Calculated properties

| Formula | Space group | Case | Functional | Result |
|---|---|---|---|---|
| Ta2MoLi | P4/mmm | on the lattice of Ta2MoZn | optB88-vdW | mean density of states in a window of roughly ±0.2 eV centred on EF 0.803 states/eV per atom; mean magnitude of the group velocity on the Fermi surface 3.755 10⁵ m/s |
| Ca1 Cu2 Ga2 Sc1 | P3̄m1 | - | LAK | mean density of states in a window of roughly ±0.2 eV centred on EF 0.417 states/eV per atom |
| La2ZnO2 | I4/mmm | - | vdW-DF-cx | mean density of states in a window of roughly ±0.2 eV centred on EF 0.530 states/eV per atom; isotropic shear modulus μ (Hill approximation) 29.76 GPa; Hill-averaged Young's modulus 77.51 GPa; single-crystal elastic constant C11 118.9 GPa; single-crystal elastic constant C12 48.04 GPa; single-crystal elastic constant C13 42.88 GPa |
| Ge1 Ni1 | P6₃/mmc | - | DFT (r2SCAN) | mean density of states in a window of roughly ±0.2 eV centred on EF 0.460 states/eV per atom; mean magnitude of the group velocity on the Fermi surface 7.143 10⁵ m/s |
| Cu2 Sn1 Te3 | Imm2 | - | rev-vdW-DF2 | mean density of states in a window of roughly ±0.2 eV centred on EF 0.236 states/eV per atom |
| Ge1 Pt1 Zn2 | P6₃/mmc | - | r²SCAN+SOC | mean density of states in a window of roughly ±0.2 eV centred on EF 0.166 states/eV per atom |
| gamma-MoC | P-6m2 | +3% biaxial strain in the (10-10) plane, other dimensions held | WC | mean density of states in a window of roughly ±0.2 eV centred on EF 0.233 states/eV per atom; mean magnitude of the group velocity on the Fermi surface 5.114 10⁵ m/s |
| Al1 Ge1 Si2 | Cm | in the Si₂GeSn lattice | hybrid DFT (HSE06) | mean density of states in a window of roughly ±0.2 eV centred on EF 0.282 states/eV per atom; mean magnitude of the group velocity on the Fermi surface 8.791 10⁵ m/s |
| Bi1 Se1 | Fm3̄m | - | DFT (LDA) | mean density of states in a window of roughly ±0.2 eV centred on EF 0.690 states/eV per atom; mean magnitude of the group velocity on the Fermi surface 10.36 10⁵ m/s |
| Ba1 Ca1 Cd2 Zn2 | P3̄m1 | - | hybrid DFT (HSE06) | mean density of states in a window of roughly ±0.2 eV centred on EF 0.681 states/eV per atom |
| Co2 Ga1 Hf1 | P4/mmm | ε_biax = +3% in the (001) plane | BLYP | mean density of states in a window of roughly ±0.2 eV centred on EF 0.718 states/eV per atom; mean magnitude of the group velocity on the Fermi surface 2.775 10⁵ m/s; spin polarization ratio near the Fermi energy 19.17 %; largest local spin magnetic moment μ_spin 0.256 μB |
| C1 Cr1 Ta1 | P3m1 | ε_biax = +0.75% in the (112̄0) plane | optB88-vdW | mean density of states in a window of roughly ±0.2 eV centred on EF 0.459 states/eV per atom; mean magnitude of the group velocity on the Fermi surface 3.806 10⁵ m/s |
| As1 Cu1 S1 | P3̄m1 | ε_biax = -1.6% in the (101̄0) plane | DFT (PBEsol) | mean density of states in a window of roughly ±0.2 eV centred on EF 0.258 states/eV per atom; E(ε) − E(0) 3.005 meV atom⁻¹; average in-plane stress (tensile positive) -1.841 GPa |
| Ga1 Pd1 Ru1 Ti1 | I4̄m2 | - | hybrid DFT (HSE06) | mean density of states in a window of roughly ±0.2 eV centred on EF 0.234 states/eV per atom; mean magnitude of the group velocity on the Fermi surface 7.208 10⁵ m/s; isotropic shear modulus μ (Hill approximation) 91.98 GPa; Hill-averaged Young's modulus 240.6 GPa; single-crystal elastic constant C11 298.8 GPa; single-crystal elastic constant C12 154.2 GPa |
| Ag2 Hf1 In1 | Fm3̄m | - | DFT (PBEsol) | mean density of states in a window of roughly ±0.2 eV centred on EF 0.349 states/eV per atom; mean magnitude of the group velocity on the Fermi surface 7.127 10⁵ m/s; isotropic shear modulus μ (Hill approximation) 29.09 GPa; Hill-averaged Young's modulus 80.94 GPa; single-crystal elastic constant C11 132.6 GPa; single-crystal elastic constant C12 119.6 GPa |
| GeSi2C2Sn | P3m1 | +1.8% shear strain between [1-100] and [11-20] | DFT (LDA) | mean density of states in a window of roughly ±0.2 eV centred on EF 0.144 states/eV per atom |
| C1 N1 Ta1 W1 | Pm | - | DFT (LDA) | mean density of states in a window of roughly ±0.2 eV centred on EF 0.082 states/eV per atom |
| Au2 Mg1 Sc1 Si2 | P6̄m2 | - | OFR2 | mean density of states in a window of roughly ±0.2 eV centred on EF 0.326 states/eV per atom |
| ordered Ti₀.₅Hf₀.₅Ir | P4/mmm | - | DFT (LDA) | mean density of states in a window of roughly ±0.2 eV centred on EF 0.669 states/eV per atom; mean magnitude of the group velocity on the Fermi surface 3.719 10⁵ m/s |
| Si5 Ti3 | P6̄2m | - | DFT (r2SCAN) | mean density of states in a window of roughly ±0.2 eV centred on EF 0.498 states/eV per atom |
| C3 Pb7 | Imm2 | - | r²SCAN+rVV10+SOC | mean density of states in a window of roughly ±0.2 eV centred on EF 0.304 states/eV per atom |
| Mo2 Ti3 | R3̄m | +2% equibiaxial strain in (0001), other strain components zero | DFT (r2SCAN) | mean density of states in a window of roughly ±0.2 eV centred on EF 1.192 states/eV per atom; E(ε) − E(0) 14.78 meV atom⁻¹; average in-plane stress (tensile positive) 6.969 GPa |
| Ge3 Mo1 Si1 W1 | Amm2 | - | DFT (PBEsol) | mean density of states in a window of roughly ±0.2 eV centred on EF 0.198 states/eV per atom; isotropic shear modulus μ (Hill approximation) 159.9 GPa; Hill-averaged Young's modulus 377.0 GPa; orientationally averaged unscreened plasma frequency 2.449 eV; ⟨ρλ⟩ (orientational average) 50.35 10⁻¹⁶ Ω m²; Poisson's ratio (Hill) 0.178 |
| Ge2 Pt1 | Fm3̄m | - | TM | mean density of states in a window of roughly ±0.2 eV centred on EF 0.436 states/eV per atom; mean magnitude of the group velocity on the Fermi surface 6.961 10⁵ m/s |
| Hf₂InC MAX phase | P6₃/mmc | under 16 GPa | DFT (PBEsol) | mean density of states in a window of roughly ±0.2 eV centred on EF 0.242 states/eV per atom |
| TaTi2N3 | R32 | - | DFT (r2SCAN) | mean density of states in a window of roughly ±0.2 eV centred on EF 0.752 states/eV per atom; orientationally averaged unscreened plasma frequency 4.447 eV; in-plane Drude plasma frequency 4.790 eV; Drude plasma frequency for light polarized along c 3.667 eV; ⟨ρλ⟩ (orientational average) 8.764 10⁻¹⁶ Ω m²; ρ0λ within the basal plane 7.353 10⁻¹⁶ Ω m² |
| Nb2 Pt1 Ti1 | P4₂/mmc | - | rSCAN | mean density of states in a window of roughly ±0.2 eV centred on EF 0.667 states/eV per atom |
| NbW4Mo | C2/m | +3% uniaxial strain along [010] | DFT (PBEsol) | mean density of states in a window of roughly ±0.2 eV centred on EF 0.399 states/eV per atom; E(ε) − E(0) 14.55 meV atom⁻¹; uniaxial stress (tension positive) 9.750 GPa |
| Cu2 Pt1 Ti1 | P4/mmm | - | AM05+SOC | mean density of states in a window of roughly ±0.2 eV centred on EF 1.309 states/eV per atom |
| Ge2 Si2 Ta1 Ti3 | Pmmm | - | HSEsol | mean density of states in a window of roughly ±0.2 eV centred on EF 0.451 states/eV per atom |
| Cd1 Ga2 Zr1 | P4/mmm | - | MS2 | mean density of states in a window of roughly ±0.2 eV centred on EF 0.300 states/eV per atom; mean magnitude of the group velocity on the Fermi surface 7.725 10⁵ m/s |
| Co2Fe3 | C2/m | -1.2% biaxial strain in the (001) plane | hybrid DFT (HSE06) | mean density of states in a window of roughly ±0.2 eV centred on EF 0.270 states/eV per atom; spin polarization ratio near the Fermi energy -17.44 %; largest local spin magnetic moment μ_spin 3.208 μB; E(ε) − E(0) -0.730 meV atom⁻¹; average in-plane stress (tensile positive) -1.009 GPa |